Calculations on a Zn atom (bonded to 5 O at 1.93 to 2.23 Å) in amorphous InGaZnO_x (In/Ga/Zn molar ratio 2/1/2) (quenched, defect-free, sample ID 3) with LAK on r²SCAN geometries (remark: such values missed their lab check; a learned potential made the glass) yield a ⁶⁷Zn quadrupole coupling C_Q (eQV_zz/h) of 36.3 MHz.

With PBEsol on HSE06 geometries, we obtain for C on O's site in monoclinic ZrO2 (P21/c) (charge -1, spin 1/2, on the O site with 4 Zr at a mean 2.21 Å, about C1 symmetry, nucleus: Zr with 6 O at 2.10 to 2.25 Å and 1 C at 2.24 Å, 2.24 Å from the atom with the most spin) (remark: this charge is never the stable one; the isotropic part lacks core polarization) a Zr-91 spin-dipolar hyperfine constant A_dip (A∥ = A_iso + 2A_dip) of 0.40 MHz.

With rev-vdW-DF2//r²SCAN+rVV10, we obtain for the reaction NH2(surface) + HCl(g) → Cl(surface) + NH3(g) on NH2/NH-bearing a-Si3N4 in a rearranged geometry after 2.6 NH2 → Cl substitutions per nm² (lateral cell area of 1.16 nm²) (remark: not checked against measurements; its edge-sharing tetrahedra may be unusually reactive; one patch of a glass that a learned potential made) an average reaction energy from zero to this coverage of -0.42 eV and an average reaction energy from 1.7 per nm² to this coverage of -0.29 eV.

With optB88-vdW//rev-vdW-DF2, we obtain for Al(CH3)ClF(ads) → Al(CH3)Cl(ads) + F(ads) on Al-terminated γ-TiAl(110) (remark: this method puts whole depositions too far uphill) a ΔE_rxn (species adsorbed separately) of 0.42 eV.

With r²SCAN, we obtain for the (100) surface plane of NiSi (Pnma) (MnP-type structure, axes b < a < c, 15.3 Å slab, relaxed in the 1×1 cell, cut between atomic planes 0.87 Å apart, with Ni outermost on one side and Si on the other, on the side cut with Si outermost, for the Ni atom 1.78 Å below the outermost atom) (remark: r2SCAN probably overstates the clean faces' magnetism) an atomic displacement along the outward surface normal from the bulk-truncated position of -0.03 Å, an in-plane shift Δr∥ from the bulk lattice site of 0.02 Å, a Bader effective charge Q of -0.69 e and a minimum Ni-Si distance of 2.223 Å.

With PBEsol (partly with r²SCAN force constants) + T-matrix and Boltzmann transport, we obtain for a Ni_i center in c-BN (defect charge +2, spin moment 2 μB, phonon-electron scattering not included) (remark: the same calculation in r2SCAN missed its lab check on dopants that give free carriers; the defect's scattering is probably a little low; leaves out scattering by the defect's spin or reorientation; rough, as a distortion around the defect is nearly unstable) a concentration of defects at which the phonon thermal conductivity at 300 K falls by 10% of 1.7e+18 per cm³ and a concentration of defects at which the phonon thermal conductivity at 300 K falls by 50% of 2.9e+19 per cm³.

With PBE0-D3(BJ)/SMD//B3LYP-D4, we obtain for the aqueous cleavage of the Zr-O bond of ZrF3-OZr(OH)3 (a cluster model of ZrO2) by HF with H3O⁺ (3 further explicit waters, etchant at 1 mol/L, its parts already together, a path on which the metal first binds the new group) (remark: this method missed its lab check; includes the metal's uptake of water; the metal may hold too few waters; forms with a further bridge, which can be much lower, were left out) a Gibbs free energy of the product complex relative to the separated reactants at 25 °C of -134.0 kJ mol⁻¹.

With B2GP-PLYP-D3(BJ)//ωB97X-D3(BJ), we obtain for the gas-phase dissociative ionization e⁻ + SeO2 → SeO + O⁺ + 2 e⁻ (remark: not checked against measurements) a thermochemical threshold at 0 K of 17.73 eV.